Relaxed structures from a DFT study of interstitial H near the interface of pseudomorphic In0.5Ga0.5As on InP(001)

They can include metastable forms and reference structures, such as a clean host or a free molecule. Learned potentials proposed many of the starting structures, and made any amorphous part.

A periodic cell (As56Ga24HIn72P40, net moment 1 μB), relaxed in r2SCAN:
193
Lattice="11.8138 0 0 0 11.8138 0 0 0 35.5036" pbc="T T T"
As 4.378 1.572 0.772
As 10.284 1.571 0.768
As 1.535 4.337 0.769
As 7.444 4.337 0.767
As 4.376 7.478 0.77
As 10.285 7.478 0.772
As 1.536 10.246 0.767
As 7.443 10.245 0.769
In 0.003 0.001 2.206
In 5.91 0 2.208
Ga 2.956 2.955 2.244
Ga 8.864 2.954 2.242
In 0.004 5.907 2.209
In 5.911 5.907 2.206
Ga 2.956 8.862 2.242
Ga 8.863 8.861 2.244
As 1.605 1.46 3.688
As 7.513 1.46 3.688
As 4.308 4.449 3.688
As 10.214 4.448 3.688
As 1.606 7.367 3.689
As 7.512 7.366 3.688
As 4.307 10.355 3.689
As 10.215 10.356 3.688
In 0.003 2.954 5.139
In 5.91 2.954 5.138
In 0.003 8.861 5.139
In 5.91 8.86 5.139
Ga 2.956 0 5.166
Ga 8.864 0.001 5.166
Ga 2.957 5.908 5.166
Ga 8.863 5.907 5.166
As 4.322 1.478 6.617
As 10.229 1.478 6.618
As 1.592 4.43 6.617
As 7.498 4.429 6.617
As 4.322 7.385 6.618
As 10.228 7.385 6.617
As 1.591 10.336 6.617
As 7.498 10.336 6.617
In 0.003 0 8.092
In 5.91 0 8.092
Ga 2.956 2.953 8.074
Ga 8.863 2.953 8.075
In 0.003 5.907 8.092
In 5.91 5.907 8.092
Ga 2.956 8.86 8.075
Ga 8.863 8.86 8.074
As 1.6 1.484 9.547
As 7.506 1.484 9.547
As 4.313 4.422 9.547
As 10.22 4.422 9.547
As 1.599 7.391 9.547
As 7.507 7.391 9.547
As 4.314 10.329 9.547
As 10.22 10.329 9.547
Ga 2.956 -0.001 11.004
Ga 8.863 -0.001 11.003
In 0.003 2.953 11.022
In 5.91 2.953 11.023
Ga 2.956 5.906 11.003
Ga 8.863 5.906 11.004
In 0.003 8.86 11.023
In 5.91 8.86 11.022
As 4.321 1.459 12.478
As 10.228 1.459 12.477
As 1.592 4.446 12.477
As 7.499 4.446 12.478
As 4.321 7.366 12.477
As 10.228 7.366 12.478
As 1.592 10.352 12.478
As 7.498 10.353 12.477
Ga 2.956 2.952 13.912
Ga 8.863 2.952 13.912
Ga 2.957 8.859 13.912
Ga 8.863 8.859 13.912
In 0.003 -0.001 13.976
In 0.003 5.905 13.976
In 5.909 5.906 13.976
In 5.91 11.813 13.976
As 1.605 1.509 15.407
As 7.512 1.509 15.406
As 4.307 4.395 15.406
As 10.214 4.395 15.406
As 1.605 7.415 15.406
As 7.511 7.416 15.407
As 4.308 10.302 15.407
As 10.214 10.302 15.407
Ga 2.955 5.904 16.835
Ga 8.863 5.905 16.833
Ga 2.956 11.812 16.834
Ga 8.863 11.812 16.835
In 0.003 2.952 16.911
In 5.91 2.952 16.91
In 0.004 8.859 16.909
In 5.911 8.86 16.912
As 4.367 1.373 18.324
As 10.274 1.373 18.326
As 1.545 4.529 18.328
As 7.453 4.53 18.326
As 4.366 7.28 18.325
As 10.274 7.28 18.323
As 1.545 10.438 18.326
As 7.454 10.438 18.328
In 5.91 0.001 19.934
In 2.956 2.947 19.884
In 8.863 2.951 19.885
In -0.001 5.904 19.933
In 5.909 5.905 19.932
In 2.955 8.858 19.883
In 8.868 8.859 19.883
In 0.002 11.811 19.935
P 1.473 1.494 21.388
P 7.38 1.499 21.388
P 4.44 4.402 21.381
P 10.345 4.404 21.388
P 1.468 7.407 21.383
P 7.383 7.405 21.38
P 4.439 10.313 21.382
P 10.349 10.311 21.39
In 2.953 5.903 22.834
In 8.857 5.902 22.845
In 2.954 11.804 22.85
In 8.864 11.812 22.848
In 0.002 2.948 22.886
In 5.912 2.956 22.889
In 0.007 8.86 22.893
In 5.915 8.862 22.877
P 4.427 1.467 24.335
P 10.335 1.465 24.344
P 1.488 4.433 24.338
P 7.387 4.441 24.348
P 4.431 7.371 24.314
P 10.326 7.376 24.337
P 7.391 10.343 24.342
P 1.495 10.333 24.355
In 5.915 0.01 25.817
In 2.952 2.939 25.819
In 8.861 2.952 25.818
In 5.888 5.91 25.828
In 11.795 5.885 25.801
In 2.986 8.842 25.84
In 8.856 8.855 25.826
In 0.004 11.806 25.822
P 1.468 1.476 27.299
P 7.391 1.476 27.299
P 4.438 4.399 27.295
P 10.334 4.428 27.302
P 1.422 7.386 27.297
H 3.886 7.389 27.307
P 7.374 7.382 27.298
P 10.333 10.339 27.297
P 4.437 10.367 27.301
In 2.951 0.013 28.782
In 8.861 0 28.782
In 5.914 2.942 28.782
In 0.005 2.961 28.781
In 2.99 5.929 28.757
In 8.855 5.911 28.776
In 5.888 8.855 28.772
In 11.794 8.88 28.8
P 1.498 4.438 30.239
P 7.387 10.325 30.249
P 4.427 1.486 30.262
P 10.336 1.488 30.253
P 7.39 4.422 30.255
P 4.432 7.396 30.286
P 10.326 7.389 30.26
P 1.488 10.333 30.259
In 0.003 0.005 31.715
In 2.954 2.964 31.749
In 0.008 5.906 31.707
In 5.916 5.904 31.726
In 5.912 11.811 31.712
In 8.864 2.955 31.753
In 2.952 8.865 31.768
In 8.857 8.864 31.755
P 1.475 1.46 33.208
P 7.381 1.454 33.209
P 4.438 4.453 33.216
P 10.349 4.455 33.207
P 1.468 7.36 33.215
P 7.384 7.362 33.218
P 4.44 10.365 33.216
P 10.345 10.363 33.209
In 2.956 0.007 34.719
In 8.863 0.002 34.717
In 0.003 2.955 34.664
In 5.91 2.951 34.666
In 2.955 5.908 34.72
In 8.869 5.907 34.719
In -0.001 8.863 34.666
In 5.909 8.861 34.668

A periodic cell (As56Ga24HIn72P40, charge -1), relaxed in r2SCAN:
193
Lattice="11.8138 0 0 0 11.8138 0 0 0 35.5036" pbc="T T T"
As 4.361 1.587 0.78
As 10.264 1.588 0.777
As 7.424 4.348 0.78
As 1.52 4.358 0.785
As 4.35 7.493 0.786
As 10.268 7.496 0.777
As 1.515 10.255 0.777
As 7.425 10.259 0.777
In 5.894 0.015 2.208
In 11.798 0.015 2.205
Ga 2.941 2.971 2.248
Ga 8.845 2.965 2.248
In 5.891 5.921 2.207
In 11.799 5.928 2.211
Ga 8.846 8.876 2.244
Ga 2.931 8.874 2.251
As 1.59 1.47 3.694
As 7.496 1.47 3.699
As 4.293 4.463 3.699
As 10.199 4.462 3.695
As 1.586 7.379 3.705
As 7.497 7.377 3.694
As 4.291 10.369 3.694
As 10.199 10.37 3.696
In 5.895 2.966 5.142
In 11.802 2.966 5.138
In 5.895 8.872 5.138
In 11.799 8.875 5.144
Ga 2.942 0.012 5.169
Ga 8.849 0.011 5.171
Ga 2.941 5.919 5.173
Ga 8.848 5.919 5.168
As 4.309 1.488 6.623
As 10.217 1.488 6.623
As 1.578 4.437 6.624
As 7.487 4.438 6.624
As 4.31 7.396 6.624
As 10.214 7.395 6.624
As 1.579 10.346 6.624
As 7.485 10.344 6.623
In 5.898 0.009 8.094
In 11.805 0.009 8.094
Ga 2.945 2.961 8.078
Ga 8.852 2.962 8.078
In 5.899 5.916 8.094
In 11.805 5.916 8.094
Ga 2.945 8.87 8.078
Ga 8.851 8.868 8.079
As 1.591 1.49 9.552
As 7.497 1.491 9.551
As 4.305 4.429 9.551
As 10.211 4.43 9.552
As 1.59 7.398 9.551
As 7.498 7.397 9.552
As 4.304 10.337 9.551
As 10.211 10.336 9.551
Ga 2.948 0.005 11.007
Ga 8.855 0.005 11.006
In 5.902 2.959 11.026
In 11.808 2.959 11.024
Ga 2.949 5.912 11.005
Ga 8.855 5.912 11.007
In 5.902 8.867 11.024
In 11.808 8.866 11.026
As 4.315 1.464 12.48
As 10.223 1.464 12.478
As 1.586 4.449 12.477
As 7.493 4.45 12.481
As 4.317 7.37 12.477
As 10.222 7.37 12.481
As 1.586 10.357 12.481
As 7.493 10.357 12.479
Ga 2.95 2.956 13.915
Ga 8.859 2.956 13.914
Ga 2.954 8.862 13.912
Ga 8.857 8.864 13.915
In 5.904 0.002 13.978
In 11.811 0.004 13.98
In 5.905 5.911 13.98
In 11.812 5.907 13.977
As 1.601 1.512 15.409
As 7.509 1.511 15.403
As 4.303 4.399 15.406
As 10.213 4.395 15.407
As 1.607 7.413 15.4
As 7.508 7.42 15.409
As 4.306 10.302 15.407
As 10.21 10.305 15.406
Ga 8.859 0.002 16.837
Ga 2.954 5.907 16.84
Ga 8.863 5.907 16.835
Ga 2.954 11.812 16.835
In 0 2.953 16.92
In 5.907 2.954 16.907
In 0.005 8.855 16.901
In 5.907 8.861 16.92
As 4.368 1.373 18.317
As 10.27 1.371 18.328
As 1.545 4.532 18.33
As 7.45 4.53 18.317
As 4.364 7.28 18.33
As 10.285 7.278 18.316
As 1.546 10.426 18.316
As 7.454 10.441 18.328
In 5.907 0.004 19.938
In 2.961 2.948 19.885
In 8.856 2.954 19.887
In 0.003 5.907 19.946
In 5.912 5.901 19.937
In 2.954 8.858 19.896
In 8.885 8.863 19.875
In 11.811 11.789 19.926
P 1.477 1.469 21.354
P 7.38 1.499 21.387
P 4.444 4.4 21.38
P 10.34 4.404 21.381
P 1.473 7.405 21.395
P 7.409 7.401 21.354
P 4.44 10.317 21.381
P 10.348 10.309 21.398
In 11.81 2.908 22.849
In 5.954 8.865 22.849
In 8.86 0.001 22.866
In 5.91 2.952 22.898
In 2.963 5.899 22.862
In 8.864 5.91 22.857
In 0.007 8.854 22.913
In 2.951 11.811 22.856
P 4.422 1.468 24.343
P 10.327 1.476 24.344
P 1.468 4.376 24.278
P 7.392 4.442 24.343
P 4.488 7.39 24.277
P 7.383 10.35 24.345
P 10.307 7.396 24.361
P 1.463 10.371 24.36
In 5.904 0.009 25.837
In 2.941 2.955 25.827
In 8.852 2.957 25.837
In 11.748 5.826 25.759
In 5.906 5.919 25.828
In 3.035 8.928 25.756
In 8.863 8.911 25.87
In 11.763 11.812 25.87
H 2.806 6.062 26.021
P 1.941 6.92 26.851
P 1.465 1.483 27.308
P 7.39 1.47 27.309
P 4.475 4.387 27.292
P 10.305 4.446 27.328
P 7.376 7.394 27.308
P 4.418 10.371 27.326
P 10.349 10.327 27.359
In 0.22 8.632 28.537
In 5.926 2.935 28.781
In 11.806 2.964 28.783
In 8.862 5.957 28.838
In 5.896 8.868 28.783
In 2.905 11.812 28.837
In 8.871 11.804 28.782
In 3.032 5.828 28.863
P 10.339 7.471 30.246
P 1.406 10.317 30.243
P 4.409 1.505 30.267
P 10.316 1.504 30.267
P 1.448 4.437 30.29
P 7.37 4.438 30.267
P 4.41 7.424 30.289
P 7.369 10.345 30.267
In 0.001 0.01 31.707
In 5.884 0.012 31.718
In 5.897 5.928 31.732
In 11.755 5.961 31.704
In 2.901 8.919 31.745
In 2.93 2.962 31.772
In 8.849 2.976 31.759
In 8.845 8.857 31.752
P 1.446 1.475 33.239
P 7.362 1.469 33.217
P 4.418 4.47 33.223
P 10.328 4.476 33.227
P 1.452 7.379 33.214
P 7.351 7.38 33.243
P 4.415 10.377 33.227
P 10.322 10.381 33.213
In 2.935 0.019 34.723
In 8.847 0.014 34.716
In 5.892 2.968 34.665
In 11.798 2.982 34.675
In 2.931 5.929 34.716
In 8.841 5.924 34.725
In 5.878 8.877 34.676
In 11.794 8.881 34.655

A periodic cell (As56Ga24HIn72P40, charge -1), relaxed in r2SCAN:
193
Lattice="11.8138 0 0 0 11.8138 0 0 0 35.5036" pbc="T T T"
As 4.39 1.561 0.777
As 10.295 1.558 0.777
As 1.555 4.324 0.786
As 7.451 4.32 0.776
As 4.385 7.459 0.785
As 10.295 7.468 0.78
As 1.544 10.229 0.78
As 7.455 10.229 0.777
Ga 8.873 2.94 2.244
In 0.014 5.895 2.207
In 5.92 5.888 2.211
Ga 2.964 8.846 2.248
Ga 8.874 8.851 2.248
In 0.011 11.801 2.209
In 5.921 11.801 2.205
Ga 2.974 2.942 2.25
As 1.614 1.447 3.694
As 7.52 1.446 3.696
As 4.319 4.437 3.704
As 10.222 4.439 3.694
As 1.612 7.354 3.699
As 7.52 7.354 3.694
As 4.315 10.346 3.694
As 10.223 10.346 3.699
In 0.011 2.944 5.138
In 5.92 2.941 5.144
In 5.917 8.85 5.138
In 0.01 8.85 5.142
Ga 2.964 5.897 5.172
Ga 8.871 5.897 5.169
Ga 2.964 11.804 5.169
Ga 8.87 11.805 5.171
As 4.326 1.47 6.624
As 10.234 1.472 6.623
As 1.595 4.42 6.624
As 7.504 4.421 6.624
As 4.327 7.379 6.624
As 10.233 7.378 6.624
As 1.597 10.328 6.623
As 7.502 10.327 6.623
Ga 2.961 2.946 8.078
Ga 8.868 2.947 8.078
In 0.007 5.9 8.095
In 5.914 5.899 8.094
Ga 2.961 8.854 8.078
Ga 8.867 8.853 8.078
In 0.007 11.807 8.094
In 5.914 11.806 8.095
As 1.601 1.479 9.552
As 7.508 1.48 9.551
As 4.316 4.418 9.552
As 10.222 4.418 9.552
As 1.601 7.387 9.551
As 7.508 7.386 9.552
As 4.315 10.325 9.552
As 10.222 10.325 9.552
In 0.004 2.949 11.024
In 5.911 2.949 11.026
Ga 2.957 5.903 11.006
Ga 8.864 5.903 11.007
In 0.004 8.856 11.026
In 5.911 8.857 11.024
Ga 2.958 11.81 11.007
Ga 8.864 11.81 11.006
As 4.32 1.458 12.481
As 10.227 1.458 12.479
As 1.589 4.445 12.477
As 7.498 4.445 12.481
As 4.32 7.366 12.478
As 10.227 7.364 12.481
As 1.591 10.351 12.481
As 7.497 10.351 12.478
Ga 2.952 2.953 13.912
Ga 8.863 2.951 13.915
Ga 2.956 8.859 13.915
Ga 8.861 8.859 13.914
In 0.002 0 13.979
In 0.002 5.904 13.98
In 5.908 5.908 13.978
In 5.909 11.811 13.98
As 1.601 1.513 15.407
As 7.51 1.51 15.407
As 4.3 4.401 15.4
As 10.212 4.395 15.409
As 1.604 7.416 15.406
As 7.507 7.42 15.408
As 4.306 10.302 15.409
As 10.211 10.303 15.403
Ga 2.953 0.003 16.836
Ga 2.953 5.907 16.84
Ga 8.858 5.907 16.836
Ga 8.861 11.812 16.837
In -0.001 2.953 16.92
In 5.901 2.959 16.901
In 0 8.861 16.907
In 5.907 8.861 16.92
As 4.361 1.388 18.317
As 10.267 1.373 18.328
As 1.543 4.534 18.33
As 7.436 4.536 18.316
As 4.362 7.282 18.33
As 10.271 7.284 18.318
As 1.539 10.44 18.317
As 7.451 10.442 18.328
In 5.911 0.024 19.927
In 2.953 2.956 19.896
In 8.836 2.95 19.875
In 5.904 5.907 19.947
In 11.809 5.913 19.937
In 2.946 8.865 19.886
In 8.864 8.86 19.888
In 0 11.81 19.938
P 1.467 1.497 21.381
P 7.373 1.505 21.398
P 4.434 4.409 21.396
P 10.312 4.413 21.354
P 1.464 7.414 21.381
P 7.38 7.41 21.381
P 4.43 10.344 21.354
P 10.341 10.315 21.388
In 11.768 2.95 22.849
In 5.91 8.905 22.849
In 2.956 0.002 22.855
In 5.9 2.96 22.913
In 2.945 5.916 22.863
In 8.857 5.904 22.856
In 11.811 8.862 22.898
In 8.861 11.812 22.867
P 10.338 1.465 24.345
P 1.42 4.424 24.279
P 4.439 7.438 24.28
P 10.328 7.373 24.343
P 1.484 10.347 24.343
P 7.393 10.338 24.345
P 4.444 1.442 24.358
P 7.415 4.418 24.359
In 2.873 2.885 25.756
In 0 5.896 25.828
In 5.973 5.986 25.759
In 2.964 8.86 25.827
In 8.868 8.858 25.837
In 0.001 11.805 25.837
In 5.957 0.003 25.871
In 8.857 2.903 25.87
H 3.105 5.749 26.02
P 3.968 4.891 26.853
P 1.488 1.443 27.326
P 10.343 4.421 27.308
P 1.43 7.429 27.293
P 7.415 7.369 27.328
P 4.44 10.332 27.308
P 10.329 10.346 27.31
P 7.37 1.488 27.36
In 5.689 3.182 28.539
In 3.001 0.003 28.837
In 8.85 0.012 28.784
In 0.01 2.947 28.782
In 8.858 5.859 28.838
In 5.914 8.85 28.783
In 11.793 8.882 28.783
In 2.874 5.987 28.861
P 4.499 1.498 30.243
P 7.381 4.345 30.247
P 10.351 1.472 30.268
P 1.496 4.392 30.288
P 4.457 7.378 30.289
P 10.349 7.378 30.268
P 1.497 10.312 30.267
P 7.402 10.311 30.267
In 3.004 2.897 31.745
In 0.009 5.888 31.731
In 5.964 5.855 31.704
In 0.021 11.804 31.718
In 5.905 11.806 31.707
In 8.875 2.959 31.753
In 8.87 8.84 31.759
In 2.976 8.854 31.772
P 1.49 1.439 33.227
P 7.397 1.435 33.213
P 4.453 4.438 33.214
P 10.368 4.436 33.244
P 1.488 7.346 33.222
P 7.391 7.34 33.227
P 4.459 10.341 33.239
P 10.357 10.348 33.217
In 0.028 2.939 34.677
In 5.925 2.936 34.655
In 2.974 5.888 34.716
In 8.878 5.892 34.725
In 0.013 8.848 34.665
In 5.921 8.835 34.675
In 2.97 11.797 34.723
In 8.872 11.803 34.717

A periodic cell (As56Ga24HIn72P40, charge +1), relaxed in r2SCAN:
193
Lattice="11.8138 0 0 0 11.8138 0 0 0 35.5036" pbc="T T T"
As 4.377 1.575 0.775
As 10.284 1.575 0.776
As 1.536 4.341 0.775
As 7.443 4.34 0.774
As 4.377 7.481 0.778
As 10.284 7.481 0.775
As 1.535 10.248 0.774
As 7.442 10.247 0.775
In 0.001 0.002 2.214
In 5.907 0.002 2.214
Ga 2.955 2.956 2.249
Ga 8.861 2.956 2.249
In 0.001 5.909 2.214
In 5.909 5.908 2.215
Ga 2.954 8.864 2.25
Ga 8.862 8.863 2.249
As 1.603 1.461 3.691
As 7.51 1.461 3.691
As 4.305 4.449 3.692
As 10.212 4.45 3.691
As 1.603 7.368 3.691
As 7.511 7.368 3.691
As 4.305 10.357 3.692
As 10.212 10.356 3.692
In -0.001 2.954 5.139
In 5.906 2.953 5.14
In -0.001 8.861 5.14
In 5.906 8.861 5.139
Ga 2.953 0.001 5.168
Ga 8.86 0.001 5.167
Ga 2.953 5.908 5.167
Ga 8.86 5.908 5.168
As 4.317 1.478 6.618
As 10.224 1.478 6.617
As 1.587 4.429 6.617
As 7.494 4.429 6.617
As 4.317 7.385 6.617
As 10.224 7.385 6.618
As 1.587 10.336 6.617
As 7.494 10.336 6.617
Ga 2.951 2.952 8.071
Ga 8.858 2.952 8.071
In 5.904 5.905 8.088
In 11.811 5.905 8.088
Ga 2.951 8.859 8.071
Ga 8.858 8.859 8.071
In 5.904 11.812 8.088
In 11.811 11.812 8.088
As 1.594 1.482 9.545
As 7.501 1.482 9.544
As 4.307 4.421 9.544
As 10.214 4.421 9.545
As 1.594 7.389 9.544
As 7.5 7.389 9.545
As 4.307 10.327 9.545
As 10.214 10.328 9.544
In 11.81 2.95 11.014
In 5.903 2.95 11.012
Ga 2.949 5.903 10.995
Ga 8.856 5.904 10.995
In 5.903 8.857 11.014
In 11.81 8.857 11.012
Ga 2.949 11.81 10.995
Ga 8.856 11.811 10.995
As 4.314 1.458 12.471
As 10.22 1.458 12.472
As 1.585 4.442 12.472
As 7.491 4.441 12.472
As 4.312 7.364 12.471
As 10.221 7.365 12.471
As 1.583 10.349 12.472
As 7.492 10.349 12.472
Ga 2.948 2.947 13.899
Ga 8.855 2.948 13.901
Ga 2.947 8.854 13.898
Ga 8.857 8.857 13.899
In 5.9 5.901 13.96
In 11.806 5.901 13.96
In 5.902 11.811 13.961
In 11.807 11.809 13.963
As 1.596 1.504 15.399
As 7.505 1.503 15.401
As 4.3 4.389 15.398
As 10.206 4.392 15.398
As 1.594 7.411 15.397
As 7.503 7.411 15.394
As 4.298 10.299 15.394
As 10.204 10.301 15.402
Ga 2.942 5.896 16.811
Ga 8.849 5.899 16.813
Ga 2.945 11.803 16.813
Ga 8.856 11.811 16.825
In 5.903 2.948 16.894
In 11.806 2.946 16.893
In 5.906 8.86 16.884
In 11.808 8.857 16.892
As 4.354 1.365 18.31
As 10.266 1.371 18.322
As 1.535 4.525 18.314
As 7.45 4.522 18.319
As 4.359 7.277 18.298
As 10.261 7.273 18.31
As 1.532 10.438 18.318
As 7.441 10.431 18.323
In 2.936 8.836 19.84
In 5.903 0.009 19.913
In 2.937 2.935 19.857
In 8.855 2.944 19.876
In 5.882 5.89 19.893
In 11.795 5.891 19.909
In 8.871 8.859 19.86
In 11.804 11.809 19.927
P 1.46 1.498 21.381
P 7.371 1.491 21.389
P 4.444 4.378 21.357
P 10.341 4.396 21.382
P 1.441 7.416 21.356
P 7.383 7.361 21.373
P 4.39 10.316 21.376
P 10.333 10.309 21.389
In 2.896 5.851 22.732
In 6.115 9.068 22.696
In 8.876 0.017 22.846
In 2.942 0.032 22.863
In 11.804 2.944 22.89
In 5.909 2.95 22.887
In 8.893 5.895 22.862
In 11.81 8.864 22.887
P 4.426 1.482 24.349
P 1.477 4.434 24.331
P 7.417 4.419 24.332
P 10.344 7.378 24.348
P 1.462 10.374 24.333
P 10.33 1.469 24.356
P 7.408 10.365 24.398
P 4.282 7.238 24.468
H 3.474 6.422 25.315
In -0.001 0.019 25.847
In 2.962 2.973 25.831
In 8.878 2.954 25.847
In 0.018 5.916 25.832
In 5.896 0.038 25.852
In 6.024 5.862 25.884
In 8.899 8.851 25.852
In 2.905 8.978 25.884
P 1.486 1.494 27.305
P 7.392 1.488 27.316
P 4.456 4.434 27.311
P 10.354 4.442 27.305
P 1.476 7.409 27.312
P 7.412 7.405 27.332
P 10.348 10.349 27.316
P 4.45 10.368 27.332
In 2.95 0.025 28.811
In 8.866 0.007 28.803
In 0.008 2.963 28.796
In 5.912 2.953 28.809
In 2.968 5.923 28.79
In 8.883 5.905 28.811
In 5.912 8.867 28.812
In 11.811 8.867 28.81
P 4.43 1.492 30.277
P 10.339 1.494 30.262
P 1.495 4.436 30.255
P 7.397 4.427 30.266
P 4.43 7.399 30.268
P 10.337 7.398 30.277
P 1.486 10.338 30.266
P 7.396 10.337 30.269
In 0.003 0.009 31.73
In 5.912 0.004 31.736
In 0.012 5.911 31.731
In 5.915 5.912 31.73
In 2.956 2.967 31.772
In 8.868 2.958 31.772
In 2.957 8.87 31.772
In 8.863 8.867 31.779
P 1.475 1.462 33.218
P 7.384 1.459 33.22
P 4.442 4.462 33.22
P 10.351 4.459 33.218
P 1.477 7.367 33.22
P 7.381 7.365 33.222
P 4.44 10.365 33.222
P 10.348 10.368 33.22
In 2.955 0.007 34.73
In 8.864 0.005 34.732
In 0.003 2.958 34.678
In 5.91 2.958 34.676
In 2.958 5.913 34.732
In 8.866 5.91 34.73
In 0.003 8.865 34.677
In 5.908 8.863 34.68

A periodic cell (As56Ga24HIn72P40, net moment 1 μB), relaxed in r2SCAN:
193
Lattice="11.8138 0 0 0 11.8138 0 0 0 35.5036" pbc="T T T"
As 4.386 1.585 0.787
As 10.285 1.583 0.78
As 7.448 4.345 0.78
As 1.543 4.36 0.79
As 4.381 7.49 0.779
As 10.3 7.493 0.791
As 1.541 10.255 0.779
As 7.449 10.259 0.786
In 0.004 0.009 2.214
In 5.913 0.01 2.223
In 0.01 5.922 2.23
In 5.912 5.915 2.214
Ga 2.959 2.965 2.255
Ga 8.863 2.961 2.254
Ga 2.958 8.87 2.252
Ga 8.867 8.871 2.255
As 1.605 1.467 3.694
As 7.514 1.468 3.7
As 4.309 4.458 3.697
As 10.214 4.456 3.696
As 1.611 7.379 3.704
As 7.513 7.374 3.694
As 4.308 10.363 3.697
As 10.216 10.365 3.697
In 0 2.957 5.144
In 5.906 2.959 5.146
In 0 8.867 5.147
In 5.907 8.864 5.144
Ga 2.953 0.005 5.172
Ga 8.862 0.006 5.174
Ga 2.956 5.913 5.175
Ga 8.86 5.912 5.171
As 4.317 1.481 6.621
As 10.225 1.482 6.622
As 1.587 4.433 6.62
As 7.494 4.434 6.621
As 4.319 7.389 6.623
As 10.224 7.388 6.621
As 1.588 10.341 6.622
As 7.494 10.34 6.62
In 5.902 -0.001 8.094
In 11.809 0 8.094
Ga 2.949 2.954 8.075
Ga 8.856 2.954 8.076
In 5.902 5.906 8.094
In 11.809 5.906 8.093
Ga 2.949 8.861 8.076
Ga 8.855 8.861 8.075
As 1.591 1.484 9.545
As 7.498 1.484 9.546
As 4.304 4.421 9.546
As 10.211 4.421 9.546
As 1.591 7.391 9.546
As 7.497 7.391 9.545
As 4.304 10.328 9.547
As 10.211 10.328 9.546
In 5.897 2.949 11.02
In 11.804 2.947 11.018
Ga 2.944 5.903 11
Ga 8.849 5.903 10.998
In 5.897 8.854 11.019
In 11.804 8.855 11.02
Ga 2.943 11.81 10.999
Ga 8.851 11.81 11
As 4.306 1.454 12.47
As 10.215 1.454 12.473
As 1.578 4.439 12.469
As 7.484 4.443 12.472
As 4.308 7.361 12.472
As 10.211 7.361 12.469
As 1.578 10.349 12.471
As 7.485 10.347 12.47
Ga 2.939 2.944 13.902
Ga 8.846 2.946 13.903
Ga 2.939 8.852 13.902
Ga 8.845 8.851 13.903
In 5.892 5.897 13.97
In 11.795 5.893 13.96
In 5.892 11.804 13.964
In 11.799 11.803 13.97
As 1.588 1.501 15.398
As 7.493 1.5 15.391
As 4.287 4.385 15.396
As 10.196 4.386 15.398
As 1.581 7.403 15.384
As 7.494 7.408 15.398
As 4.291 10.294 15.394
As 10.195 10.291 15.397
Ga 2.925 5.894 16.813
Ga 8.842 5.894 16.823
Ga 2.938 11.801 16.821
Ga 8.839 11.802 16.817
In 5.888 2.937 16.894
In 11.795 2.94 16.9
In 5.889 8.85 16.9
In 11.794 8.837 16.891
As 4.349 1.36 18.314
As 10.249 1.358 18.308
As 1.523 4.518 18.315
As 7.428 4.516 18.308
As 4.328 7.273 18.298
As 10.25 7.268 18.316
As 1.528 10.41 18.298
As 7.43 10.431 18.313
In 2.933 2.935 19.868
In 8.835 2.933 19.863
In 5.861 5.889 19.892
In 11.789 5.886 19.922
In 2.934 8.847 19.873
In 8.835 8.848 19.868
In 5.887 11.799 19.927
In 11.791 11.775 19.894
P 1.455 1.447 21.339
P 7.312 7.402 21.335
P 7.357 1.486 21.379
P 4.414 4.394 21.369
P 10.314 4.383 21.367
P 1.448 7.39 21.372
P 4.415 10.299 21.38
P 10.326 10.296 21.369
In 11.789 2.886 22.823
In 2.926 5.89 22.829
In 8.783 5.89 22.774
In 2.931 11.798 22.837
In 8.844 11.793 22.831
In 5.88 2.942 22.873
In 5.884 8.845 22.879
In 11.791 8.837 22.873
P 10.312 1.448 24.331
P 4.406 1.457 24.335
P 1.471 4.349 24.264
P 7.364 4.426 24.329
P 4.397 7.361 24.341
P 10.23 7.368 24.258
P 1.462 10.324 24.34
P 7.374 10.333 24.334
In 11.637 5.741 25.607
In 5.934 0.032 25.808
In 2.933 2.937 25.817
In 8.831 2.931 25.806
In 5.894 5.901 25.818
In 8.838 8.845 25.816
In 3.047 8.959 25.81
In 11.802 11.806 25.819
H 0.967 6.888 26.759
P 1.466 1.464 27.299
P 7.382 1.481 27.315
P 4.417 4.425 27.296
P 10.292 4.389 27.297
P 7.365 7.379 27.299
P 10.329 10.325 27.295
P 4.493 10.403 27.316
P 1.818 7.728 27.669
In 2.965 0.021 28.793
In 8.869 0.008 28.785
In 0.002 2.956 28.768
In 5.911 2.966 28.784
In 8.858 5.913 28.769
In 5.923 8.877 28.792
In 3.065 5.888 28.898
In 11.793 8.975 28.896
P 4.433 1.506 30.27
P 10.341 1.497 30.262
P 1.482 4.425 30.26
P 7.397 4.436 30.262
P 4.499 7.416 30.333
P 10.33 7.396 30.26
P 7.406 10.342 30.27
P 1.503 10.408 30.333
In 5.917 0.015 31.723
In 0.008 5.92 31.722
In 0.01 0.063 31.77
In 2.962 2.97 31.773
In 8.868 2.966 31.757
In 5.966 5.921 31.77
In 2.968 8.88 31.78
In 8.873 8.873 31.772
P 7.388 1.468 33.219
P 4.451 4.47 33.225
P 10.35 4.466 33.219
P 1.478 7.372 33.219
P 4.452 10.381 33.231
P 10.354 10.38 33.225
P 1.488 1.496 33.258
P 7.416 7.382 33.258
In 2.967 0.016 34.74
In 8.865 0.012 34.73
In 0.004 2.986 34.695
In 5.914 2.963 34.676
In 2.963 5.92 34.729
In 8.888 5.916 34.749
In 0.008 8.874 34.675
In 5.918 8.878 34.686
